crystal & symmetry & system & theory & remark & result \\
\hline
rock-salt MgO & - & complex formed by a magnesium monovacancy and sodium replacing magnesium, charge +1, spin 2, about C2v symmetry, nucleus: Na with 6 O at 2.21 to 2.25 Å, part of the defect, 2.25 Å from the atom with the most spin & HSE & the isotropic part lacks core polarization & principal component of the sodium-23 hyperfine interaction closest to zero -1.20 MHz; ²³Na HFC principal value A$_i$ (middle in magnitude) -1.79 MHz; principal component of the sodium-23 hyperfine interaction with the greatest magnitude -2.62 MHz \\
HfCp(NMe2)3 adsorbed on hydroxylated monoclinic HfO2(001), with 7.6 bridging OH per nm² & - & coverage 0.95 per nm², intact & r²SCAN+rVV10 & partly dissociated, with a bond stretched by over 18%; at best metastable, as a reacted form is lower in r2SCAN+rVV10 & length of the shortest adsorbate-to-surface C-Hf bond 2.79 Å; length of the shortest adsorbate-to-surface Hf-O bond 2.20 Å; length of the shortest adsorbate-to-surface N-Hf bond 2.34 Å; largest adsorption-induced change in Hf-C bond length 1.460 Å; largest adsorption-induced change in Hf-N bond length 0.202 Å; largest adsorption-induced change in C-N bond length 0.033 Å \\
Pt & Fm-3m, cubic & He interstitial at the (111) ISF & r²SCAN & - & nearest-neighbour distance of He at the lowest-energy site in the fault 2.012 Å; net atomic charge of He from Bader analysis, far from the fault -0.10 e; He nearest-neighbour distance far from the fault plane 2.131 Å \\
Ga-Zn-O in the amorphous phase (Ga:Zn at. ratio 5:1) & - & O atom (bonded to 2 Ga; 1.32 Å from the defect) at an O vacancy with two H 2.7 and 4.2 Å away (charge +2; as one H on metal and a hydroxyl; the missing O was bonded to 3 Ga; the metals nearest to the vacant site are Ga at 2.0 Å, Ga at 2.1 Å, Ga at 2.4 Å, Ga at 2.8 Å and Ga at 3.4 Å) & r²SCAN & such values missed their lab check; a learned potential made the glass & C_Q (e²qQ/h) of ¹⁷O 4.88 MHz; quadrupolar asymmetry 0.74 \\
clean (111) face of In$_2$O$_3$ in the bixbyite structure & - & etch step *OH + *OH → *O + H2O(g) (H2O forming from OH and a neighbouring OH; once the site has reacted with 2 HF), 1.78 nm² supercell & r²SCAN+rVV10 & - & calculated HOMO–LUMO gap of the thin slab at the transition state, including surface states 1.38 eV; calculated band gap E$_g$ of the thin slab after reaction (surface states included, any gas-phase product removed) 1.35 eV \\
excess helium atom in a-Ti$_{35}$Si$_{22}$N$_{43}$ & - & in one cell, at the most stable site, with nearby atoms N 2.35, Ti 2.42, N 2.45, N 2.46, Si 2.57, N 2.61, Ti 3.02, Ti 3.07 Å away, without zero-point energy & r²SCAN & not checked against measurements; the glass itself settled at a site, which makes this unsure; a most stable site has a host atom moved to another place, and a lower one may have been missed; a learned potential made the glass & lowest solution energy per atom vs. He gas 0.56 eV \\
cubic Y2O3 & Ia-3 & Sb on Y's site, charge -3, spin 1/2, on the Y site with 6 O at a mean 2.28 Å, about C2 symmetry, nucleus: O with 3 Y at 2.12 to 2.19 Å, 3.32 Å from the atom with the most spin, mean of 2 alike & PBEsol on HSE06 geometries & this charge is never the stable one; the sign means little, as η is near 1 & ¹⁷O C$_Q$ 1.10 MHz \\
trimethylsilylated α-cristobalite SiO$_2$(101), with 2.4 OSiMe3 and 2.4 OH per nm² & - & reaction O-H* + WF6 → O-WF5* + HF (first ligand exchange), 1.63 nm² surface cell & transition-state theory on rev-vdW-DF2//r²SCAN+rVV10 & r2SCAN+rVV10 missed its lab check on barriers & base-10 logarithm of the forward reaction rate constant (s⁻¹) from the adsorbed complex at 300 °C 3.1; base-10 logarithm of the forward reaction rate constant (s⁻¹) from the adsorbed complex at 400 °C 4.3 \\
amorphous Ga-Zn oxide (Ga:Zn = 1:5) & - & O atom (bonded to 4 Zn; 3.87 Å from the defect) at interstitial H (charge +1; as a hydroxyl; nearest metals Zn at 2.5 Å, Ga at 2.5 Å, Zn at 2.5 Å, Zn at 2.6 Å and Zn at 2.7 Å) & HSE06 on r²SCAN geometries & such values missed their lab check; a learned potential made the glass & C_Q (e²qQ/h) of ¹⁷O -2.04 MHz \\
In-Zn-O in the amorphous phase (In:Zn at. ratio 1:1) & - & O atom (bonded to 2 In and 2 Zn; 3.50 Å from the defect) at interstitial H (charge -1; as a hydroxyl; nearest metals Zn at 2.5 Å, Zn at 2.7 Å, In at 2.8 Å, In at 2.8 Å and In at 3.0 Å) & HSE06 on r²SCAN geometries & such values missed their lab check; a learned potential made the glass; it may ionize in a larger cell; metals trap two of the electrons, and in HSE06 such forms are almost never as stable as charge +1 & C_Q (e²qQ/h) of ¹⁷O 4.18 MHz \\
a-SiO$_2$/a-InGaZnO$_4$ stack & - & Ga vacancy with added 3 H (charge 0; 3.0 Å into the amorphous InGaZnO4 from the interface; nearest its centre are H at 1.3 Å, O at 1.7 Å and Ga at 1.8 Å) in a stack & PBEsol on HSE06 geometries & atoms' shifts narrowly missed their lab check; one small model of the interface; includes a wider rearrangement of the stack; an unsure alignment; atoms move off their sites & initial-state O 1s binding energy shift due to the defect, for a single atom 4.6 Å from the defect centre -0.56 eV; initial-state Zn 2p binding energy shift due to the defect, for a single atom 5.8 Å from the defect centre -0.24 eV \\
TiO$_2$(110) (rutile, clean surface) & - & Si atom (in C3H9Si; bonded to 3 C, and to O of the surface) of reacted SiMe3Cl (split into C3H9Si (on O) and Cl (on Ti)), coverage = 0.87/nm2 & r²SCAN on r²SCAN+rVV10 geometries & other products may be lower & ground-state partial charge on Si from Bader analysis 2.88 e; Bader charge on Si in the core-hole state, including the charge of the hole 2.19 e; gain in QTAIM electron population of the adsorbate due to the core hole (exaggerates the charge transfer) 0.26 \\
non-crystalline InGaZnO$_4$ & - & O atom (neighbours Ga at 1.87 Å (which has 4 O), In at 2.09 Å (6 O), In at 2.22 Å (6 O)), sample 8, generated by quenching, no defect introduced, smeared by 1 eV, energy axis anchored to the peak position measured for ZnO & LAK with a full core hole on r²SCAN geometries & such values missed their lab check; a learned potential made the glass & photon energy at which the O K-edge absorption cross section first reaches 0.25 Mb 531.49 eV; intensity-weighted mean energy of the O K-edge absorption (528–548 eV) 538.53 eV; O K-edge XANES peak energy (peak 1 of 3) 533.2 eV; E$_{peak}$ (O K-edge XAS, 2nd of 3 peaks) 536.9 eV; O K-edge photoabsorption peak location (no. 3 of 3) 545.3 eV \\
elementary step HCOOH* → HCOO* + H* on F-covered Rh(111) with 9.9 preadsorbed F atoms per nm² & - & 1.01 nm² surface supercell & r²SCAN+rVV10//rev-vdW-DF2 & not checked against measurements; the slab's lower magnetic state isn't used & ΔE$_{rxn}$ (species adsorbed separately) 0.47 eV \\
outward migration of carbon at the Ni/Si-terminated (010) surface of NiSi & - & lattice setting b < a < c, 1.7 × 10¹⁴ C atoms/cm², initial state the most stable site at depth ≤ 2.15 Å, final state the most stable surface site & BEEF-vdW on rescaled rev-vdW-DF2 geometries & not checked against measurements; a host atom moved far off its site; the saddle leads to a state with a displaced host atom & overall classical barrier height (ZPE excluded) 0.69 eV \\
cubic Sc$_2$O$_3$ & Ia-3, cubic & complex formed by zirconium replacing scandium and nitrogen replacing oxygen, C1-symmetric defect with net charge -2 & HSE06 at r²SCAN's lattice & - & average N–Sc bond length over 3 bonds to the defect N 2.091 Å \\